Simulation summary

Within HSE06 ΔSCF on r2SCAN+rVV10 geometries, an O atom (bonded to C, and to Ga of the surface) of intact adsorbed acetylacetone (enol) on pristine GaN (10-10) facet (coverage = 1.01/nm2) (remark: not checked against measurements; at best metastable, as a reacted form is lower) is found to have an O 1s binding energy minus that of O bonded to C in gaseous acetylacetone of -0.50 eV.
silicon-doped, cation-deficient Al0.75Sc0.25N, hexagonal BN-like polymorph with planarity enforced, 6.25% dopant and 2.08% compensating vacancies on cation sites (pinned to the wurtzite polymorph's (0001) surface mesh, biaxial in-plane strain of +1%, cation disorder from a single Al32Sc12Si3N48 SQS) was studied in HSE06 on r2SCAN+rVV10 geometries (remark: this method missed its lab check), where its theoretical energy gap (counting any defect levels) equals 3.03 eV.
Within DFT-r2SCAN, an In atom (bonded to 4 O; to 5 O without the defect; 2.64 Å from the defect) at an O vacancy (charge +2; the missing O was bonded to 2 In and 2 Zn; nearest metals Zn at 2.2 Å, In at 2.5 Å, Zn at 2.6 Å, In at 2.6 Å and Zn at 3.3 Å) in a-InZnO (In:Zn = 1:2) (remark: such values missed their lab check, which had only other elements; a learned potential made the glass) is found to have a ¹¹⁵In quadrupole coupling C_Q (eQV_zz/h) of 164 MHz and an electric field gradient asymmetry parameter of 0.66.
N on O's site in hexagonal La2O3 (space group P-3m1) (net spin 0 μB at charge +1 and 1 μB at charge 0, in a metastable form at charge 0) was studied in DFT-HSE06 (remark: one charge is never the lowest (negative U); the host also self-traps holes; such values missed their lab check), where its emission FWHM at 0 K for hole capture in charge state 0 equals 0.43 eV.
Within harmonic transition-state theory on optB88-vdW//rev-vdW-DF2, H loss from adsorbed Ni(CH2CHCH2)2 to give Ni(CH2CHCH2)(CH2CHCH)* and H* on the Al/Ni termination of NiAl(110) after preadsorption of 6.4 CH3/nm² (lateral cell area: 0.94 nm²) (remark: the same calculation in rev-vdW-DF2 missed its lab check on clean surfaces' barriers; the barrier may be far too high, as the path may not begin at the reactant's lowest pose; may be too fast, as any rise to the separated fragments isn't counted) is found to have a log10 of the forward rate constant in s⁻¹ at 200 °C of -1.1, a log10 of the forward rate constant in s⁻¹ at 300 °C of 1.2, a log10 of the forward rate constant in s⁻¹ at 400 °C of 2.7 and a log10 of the reactive sticking coefficient at 300 °C, neglecting site blocking by the layer of -8.6.
Interstitial Mn in α-Al2O3 (space group R-3c) (in the lowest form on its migration path) was studied in DFT-HSE06 (remark: a rival form or path lies close; the supercell may bias an open shell's anisotropy; not checked against measurements), where its P_min (q = +1, EF at VBM), lowest principal value of the elastic dipole tensor Pij (P > 0 for expansion) equals 10.1 eV, its P2 (principal elastic dipole components ordered P1 ≤ P2 ≤ P3, positive = expansive), q = +1, EF = E_VBM equals 10.1 eV and its highest principal component of the elastic dipole tensor, P_max (charge state +1, Fermi level at the valence band maximum, positive for expansion of the host) equals 24.0 eV.
Within DFT-r2SCAN, grain boundary diffusion of N in bcc W along the Σ3(111)[1-10] symmetric tilt boundary (remark: this method missed its lab check) is found to have an activation enthalpy of diffusion in the [1-10] direction, including any defect formation enthalpy of 2.37 eV, an activation enthalpy of diffusion in the [11-2] direction, including any defect formation enthalpy of 2.37 eV, a minimum activation energy over directions, referenced to bulk diffusion of 1.55 eV and an activation energy of the triple product sδD_gb minus that of bulk diffusion (easiest direction) of -1.73 eV.
A pair made of a Ga dopant on a Mg site and a Na dopant on a Mg site in rock-salt magnesia (charge -1, spin 1/2, about C2v symmetry, nucleus: Ga with 6 O at 2.08 to 2.29 Å, part of the defect and with the most spin) was studied in r2SCAN on HSE06 geometries (remark: this charge is never the stable one; the isotropic part lacks core polarization; in a test radical the isotropic part was over 25% off the all-electron value), where its A_iso(⁶⁹Ga) equals 7899 MHz and its dipolar hyperfine coupling T(⁶⁹Ga) (A∥ = A_iso + 2T) equals 5.60 MHz.
Pt randomly substituted for Rh in rhodium metal (space group Fm-3m, no. 225) (25.0 defects per 100 lattice sites) was studied in DFT-PBEsol, where its minimum Pt–Pt nearest-neighbor distance equals 2.68 Å, its closest Pt···Rh contact equals 2.65 Å and its minimum Rh–Rh nearest-neighbor distance equals 2.62 Å.
A pair made of a Hf dopant on a Si site and a N dopant on an O site in α-quartz silicon dioxide (space group P3_221, no. 154) (lowest formation energy configuration for each q) was studied in DFT-HSE06 (remark: the pair may not be bound; not checked against measurements), where its (+1/0) charge transition level above the VBM equals 1.66 eV, its pressure derivative of the (+1/0) level position above the valence-band maximum equals 95 meV/GPa and its pressure coefficient of the depth of the (+1/0) charge transition level below the conduction band edge equals 10 meV/GPa.
the aqueous-phase scission of the Si-C linkage by F⁻ in the Si(OH)3-CH3 cluster representing a low-κ organosilicate dielectric (6 additional explicit H₂O, etchant at 1 mol L⁻¹, associative reaction path) was studied in PBE0-D3(BJ)/SMD//B3LYP-D4 (remark: this method missed its lab check), where its ΔG‡ at 25 °C (maximum rise in G from the reactants or any prior minimum) equals 149.6 kJ/mol and its common logarithm of the transition-state theory (TST) rate per bond per second in 1 molar etchant at 25 °C equals -13.4.
Within r2SCAN ΔSCF on HSE06 geometries, an O atom (bonded to 3 Al at 1.77 to 1.85 Å; 3.2 Å from the defect's centre; 3.5 Å into the amorphous Al2O3 from the interface) at an O vacancy (charge +2; 1.2 Å into the amorphous Al2O3 from the interface) in a stack of non-crystalline Al2O3 layer over a non-crystalline InGa3Zn2O8 underlayer (remark: atoms' shifts narrowly missed their lab check; one small model of the interface; includes a wider rearrangement of the stack; atoms move off their sites) is found to have an O 1s CLS vs. mean BE inside defect-free a-Al2O3 of 0.78 eV.
Within RPBE on rescaled r2SCAN geometries, a self-supporting film (orientation (111), thickness 1.16 nm) of tantalum monocarbide (space group Fm-3m, no. 225) (9-layer slab, Ta-terminated on both sides) (remark: not checked against measurements) is found to have an excess energy with respect to bulk at 0 K with metallic tantalum as the reference for surplus atoms of 0.215 eV atom⁻¹ and a surface energy per nominal area at 0 K (excess atoms referenced to Ta metal) of 1.77 J/m2.
Within LAK with a full core hole on r2SCAN geometries, an O atom (neighbours In at 2.04 Å (which has 5 O), In at 2.07 Å (4 O), In at 2.25 Å (4 O); 3.54 Å from the defect) at an O vacancy (charge 0; the missing O was bonded to 2 In and 1 Ga; nearest metals In at 1.8 Å, In at 2.3 Å, Ga at 2.6 Å, Ga at 3.0 Å and Ga at 3.3 Å) in a-In–Ga–Zn–O with cation ratio In:Ga:Zn = 3:2:1 (remark: such values missed their lab check; a learned potential made the glass; it may ionize in a larger cell) is found to have a defect-induced shift of the same atom's O K-edge onset of -1.05 eV and a defect-induced shift of the same atom's O K-edge absorption centroid of -0.04 eV.
Within LAK on r2SCAN geometries, an O atom (of a hydroxyl; neighbours In at 2.14 Å (which has 5 O), In at 2.30 Å (5 O), Ga at 2.34 Å (6 O); H at 0.998 Å; 1.0 Å from the defect) at interstitial H (charge -1; as a hydroxyl; nearest metals In at 2.5 Å, In at 2.5 Å, In at 2.5 Å, Ga at 2.9 Å and Ga at 3.1 Å) in a-InGaO (In:Ga = 1:2) (remark: such values missed their lab check; a learned potential made the glass; metals trap two of the electrons, and in HSE06 such forms are almost never as stable as charge +1; includes a lasting rearrangement of the glass; the sign means little, as η is near 1) is found to have a C_Q (e²qQ/h) of ¹⁷O of 4.14 MHz and an electric field gradient asymmetry parameter of 0.93.
Within DFT-r2SCAN, antipolar orthorhombic (Pbca) Hf0.5Zr0.5O2 with La on 3.12% of the cation sites and H on 1.56% of the anion sites (stress-free, one quasi-random Zr16Hf15LaO63H cell) (remark: not checked against measurements) is found to have a min(apc, bpc, cpc) of 5.045 Å, a second-longest pseudocubic lattice parameter of 5.100 Å and a longest cell edge in the pseudocubic setting of 5.260 Å.